Simulation summary

Crystal, Symmetry, Case, Theory, Remark, Result
gas-phase conversion of NbCl5 to Nb(SiCl3)Cl4 via silylation by SiHCl3 with release of HCl, -, -, ωB97X-D3(BJ), -, d(Nb-Cl) for the reacting bond of reactant 1 2.30 angstrom; Mayer's bond order for the reacting niobium-chlorine bond in the first-listed reactant 1.13; Hirshfeld charge of Nb in the first reactant 0.74 e; second reactant's reacting H–Si bond length 1.47 angstrom; Mayer bond order of the second reactant's reacting hydrogen–silicon bond 0.94
gas-phase dissociative electron attachment e⁻ + SnCl3(OPh) → SnCl3⁻ + OPh, -, -, PBE0-D3(BJ)//ωB97X-D3(BJ), not checked against measurements, thermochemical reaction threshold ΔE(0 K) -1.82 eV
5-layer stack of WSe2 in AbA CaC AbA BaB AcA stacking, -, "sites lettered from the bottom, anions in capitals", optB86b-vdW, not checked against measurements, vdW gap d_vdW between layers 1 and 2 from the bottom (atomic plane to atomic plane) 3.199 angstrom; vdW gap d_vdW between layers 2 and 3 from the bottom (atomic plane to atomic plane) 3.199 angstrom; vdW gap d_vdW between layers 3 and 4 from the bottom (atomic plane to atomic plane) 3.188 angstrom; vdW gap d_vdW between layers 4 and 5 from the bottom (atomic plane to atomic plane) 3.199 angstrom
hexagonal LuNi4B, P6/mmm, -, r2SCAN, not checked against measurements, ballistic conductance per unit area across the (0001) plane 0.660 ×10¹⁵ S/m²; ballistic conductance per unit area across the (10-10) plane 0.365 ×10¹⁵ S/m²; ballistic conductance per unit area across the (11-20) plane 0.368 ×10¹⁵ S/m²; ballistic conductance per unit area across the (10-11) plane 0.509 ×10¹⁵ S/m²; orientation-averaged ballistic conductance per unit area 0.504 ×10¹⁵ S/m²
Ga2O3 in the amorphous phase, -, "O atom (bonded to 3 Ga; 3.19 Å from the defect) at interstitial H (charge +1; as a hydroxyl; nearest metals Ga at 2.4 Å, Ga at 2.5 Å, Ga at 2.6 Å, Ga at 2.7 Å and Ga at 3.2 Å)", r2SCAN, such values missed their lab check; a learned potential made the glass, nuclear quadrupole coupling constant C_Q of ¹⁷O 5.89 MHz; electric-field-gradient (EFG) asymmetry η 0.58
surface reaction CCC_ads → C2_ads + C_ads at the Al/Sc-terminated (111) surface of Al3Sc, -, -, harmonic transition-state theory on rev-vdW-DF2, this method missed its lab check on barriers; an adsorbed atom has sunk below the surface; the surface itself rearranges, "log10 kb (s⁻¹ per site, unit coverages) at 300 °C -0.4"
gas-phase electron-impact dissociative ionization SnF2Cl + e⁻ → Cl⁺ + SnF2 + 2e⁻, -, -, ωB97M-V//ωB97X-D3(BJ), not checked against measurements, thermochemical reaction threshold ΔE(0 K) 14.55 eV
amorphous InGaZnO4, -, "In atom (neighbours O at 2.05, 2.07, 2.14, 2.15 and 2.27 Å; nearest metal Ga at 3.04 Å; 5.32 Å from the defect) at an O vacancy (charge +1; the missing O was bonded to 2 In and 1 Ga; nearest metals In at 1.9 Å, In at 2.0 Å, Ga at 2.6 Å, Ga at 2.7 Å and In at 3.5 Å)", HSE06 on r2SCAN geometries, not checked against measurements; a learned potential made the glass; this method's Ga and In couplings were 30 to 70% too small in two measured radicals; the isotropic part lacks core polarization, ¹¹⁵In Fermi contact hyperfine coupling 103 MHz; principal value of A(¹¹⁵In) with the smallest magnitude 99.0 MHz; ¹¹⁵In A-tensor principal value (middle by absolute value) 99.0 MHz; largest-magnitude principal value of the ¹¹⁵In hyperfine tensor 111 MHz
hydrogenated amorphous SiC with 42 atomic percent hydrogen (simulated as Si40C44H60), -, "one NO molecule, at one cell's lowest site, centred 2.11 Å from the nearest atom of the undisturbed glass, closest contact N to H 1.88 Å, at rest", r2SCAN+rVV10, the glass is a bond-switching model; the search can miss sites where the gas takes an electron or reacts, QTAIM charge of the molecule -0.17 e; molecular spin moment ratio μ_mol/μ_free 0.99; length of the intramolecular bond (r_intra) 1.179 angstrom; max. atomic displ. (host atoms) 0.08 angstrom; deformation energy of the glass 0.03 eV
glassy HfOF2, -, "reaction Hf* + 4 F* + 3 CH4(g) → Hf vacancy + HfF(CH3)3(g) + 3 HF(g) at a top Hf atom (originally bonded to 6 F), 1.39 nm² cell", RPBE//r2SCAN+rVV10, r2SCAN+rVV10 missed its lab check on which materials etch; one site of one small amorphous model, overall reaction energy per atom removed 7.78 eV
bare Ru(0001) versus amorphous HfO2 with 6.7 OH per nm², -, "initial uptake of tetrakis(dimethylamido)hafnium after the inhibitor acetylacetone (enol) (100 Pa; a layer with a one-molecule gap in each cell wherever it stays), precursor at 10 Pa", transition-state theory on rev-vdW-DF2//r2SCAN+rVV10 (no better than guessing on published processes), "this method missed its lab check on sticking probabilities; first steps on ideal surfaces, not a film's selectivity; one patch of a glass that a learned potential made; the limits are for a further step that takes 1 s or no time; this approach missed its lab check on selectivity; uptake on HfO2 is rough; uptake on Ru(0001) may be too high", "lower bound on log10(r_uptake on Ru(0001) / r_uptake on HfO2) at 150 °C 7.8; lower bound on log10(r_uptake on Ru(0001) / r_uptake on HfO2) at 250 °C 6.3; maximum log10 ratio of uptake rates, Ru(0001) over HfO2, at 150 °C (upper bound) 17.3; maximum log10 ratio of uptake rates, Ru(0001) over HfO2, at 250 °C (upper bound) 14.0"
amorphous indium gallium zinc oxide with an atomic ratio of In:Ga:Zn = 1:3:6, -, "Zn atom (neighbours O at 2.03, 2.04, 2.04 and 2.27 Å; nearest metal Zn at 2.89 Å; 2.03 Å from the defect) at an O vacancy (charge +1; the missing O was bonded to 1 Ga and 3 Zn; nearest metals Zn at 1.7 Å, Zn at 2.0 Å, Zn at 2.6 Å, Ga at 2.7 Å and Ga at 3.4 Å)", LAK on r2SCAN geometries, not checked against measurements; a learned potential made the glass; the isotropic part lacks core polarization; this form is never the stable one in HSE06, isotropic ⁶⁷Zn hyperfine coupling constant 110 MHz; smallest-magnitude principal value of the ⁶⁷Zn hyperfine tensor 103 MHz; ⁶⁷Zn hyperfine principal value (intermediate in magnitude) 106 MHz; ⁶⁷Zn hyperfine principal value (largest in magnitude) 120 MHz
wurtzite AlN with Zn on 4.17% of the cation sites and Ta on 2.08% of the cation sites, -, "stress-free, one quasi-random Al45Zn2TaN48 cell", r2SCAN+rVV10, -, "effective CN of Al 4.0; d_mean(Al), bond length 1.889 angstrom; effective CN of Zn 4.0; d_mean(Zn), bond length 2.022 angstrom; effective CN of Ta 4.0; d_mean(Ta), bond length 1.939 angstrom"
H interstitial in 1:2:1 (In:Ga:Zn) amorphous In-Ga-Zn oxide, -, "charge -1, as a hydroxyl whose O is bonded to Ga at 2.15 Å, In at 2.19 Å, In at 2.27 Å, with the next O 2.32 Å from H", r2SCAN, a learned potential made the glass; this method's wavenumbers just missed their lab check, harmonic O–H stretch wavenumber 3693 cm⁻¹; d(O–H) 0.969 angstrom; Bader net charge on hydrogen 0.59 e
amorphous indium gallium zinc oxide with an atomic ratio of In:Ga:Zn = 4:1:1, -, "H atom (neighbours In at 1.86 Å (which has 5 O), In at 1.90 Å (5 O); nearest O at 2.35 and 2.46 Å) at an O vacancy holding one H (charge 0; as H on metal; the missing O was bonded to 3 In and 1 Ga; nearest metals In at 1.8 Å, In at 1.9 Å, In at 2.5 Å, In at 3.3 Å and In at 3.4 Å)", r2SCAN, not checked against measurements; a learned potential made the glass; it may ionize in a larger cell; this form is never the stable one in HSE06, ¹H a_iso 17.8 MHz; smallest-magnitude eigenvalue of the ¹H hyperfine matrix 16.6 MHz; ¹H HFCC (intermediate-magnitude principal component) 17.2 MHz; principal value of A(¹H) with the largest magnitude 19.5 MHz
the aqueous cleavage of the Si-N bond of Si(OH)3-NH2 (a cluster model of silicon nitride) by OH⁻, -, "4 further explicit waters, etchant at 1 mol/L, associative path", LC-ωPBE-D3(BJ)/SMD//B3LYP-D4, this method missed its lab check; the change with temperature is unreliable; ωB97M-V's Si-N barriers are far below those from measured etch rates, log10(k_Eyring/s⁻¹) per bond at 80 °C with 1 mol/L etchant 4.3
cubic Mo, Im-3m, "F(i), under 1 bar each of HF and H2, if no compound forms", RPBE on rescaled r2SCAN geometries, not checked against measurements, log10 of the fluorine solubility (atoms per host atom) at 100 °C -67.0; log10 of the fluorine solubility (atoms per host atom) at 400 °C -39.0; log10 of the fluorine solubility (atoms per host atom) at 800 °C -26.0
LaF3(0001), -, "reaction La* + CO(g) → La(CO)* at a top La atom (originally bonded to 9 F), 1.33 nm² cell", HSE06-D3(BJ)//r2SCAN+rVV10, not checked against measurements, reaction energy of the ligand uptake step -0.35 eV
Si2N2O glass, -, "reaction Si-N + H2O → Si-OH + H-N of one molecule with one Si-N bond, lowest found in a search over such bonds", PBE0-D3(BJ) on r2SCAN+rVV10 geometries, "barely checked against measurements; a learned potential made the glass; probably about 0.2 eV too low, to judge by coupled cluster on molecules", transition-state energy relative to the gas-phase molecule and pristine glass -0.03 eV
the gas-phase dissociative ionization e⁻ + SbEt → Sb + C2H5⁺ + 2 e⁻, -, -, ωB97M-V//ωB97X-D3(BJ), not checked against measurements, thermochemical reaction threshold ΔE(0 K) 9.94 eV
gas-phase dissociation SnCl2(OtBu)⁺ → SnCl(OtBu) + Cl⁺, -, -, ωB97M-V//ωB97X-D3(BJ), not checked against measurements; the ion is at best metastable, dissociation energy at 0 K 6.84 eV
gaseous Cu(CO)⁺, -, "singlet, cation of: carbonylcopper", ωB97X-D3(BJ), -, ZPE 0.202 eV
Si–O bond cleavage in Si(OH)3-OSn(OH)3 (tin silicate cluster model) by HF in aqueous solution, -, "3 further explicit waters, etchant at 1 mol/L, an alternative to the lowest path found, associative path", PBE0-D3(BJ)/SMD//B3LYP-D4, "this method missed its lab check; the metal has fewer neighbors than in many solids, so may react far more easily than its film; the metal may hold too few waters; forms with a further bridge, which can be much lower, were left out", activation free energy at 25 °C (largest rise from the reactants or any earlier minimum) 60.4 kJ/mol
"amorphous Si3N4, surface groups: 4.3 NH2/nm² + 4.3 NH/nm²", -, "inhibitor layer of butanethiol (bound by BuSH + NH2* → C4H9S* + NH3), 1.16 nm² cell", r2SCAN+rVV10, this method missed its lab check on layers' densities and losses; one patch of a glass that a learned potential made; the slab has a lower form; this layer may not form, saturation coverage θ_sat (filled until no sites remain or further molecules gain over 0.5 eV less than the first) 2.6 molecules per nm²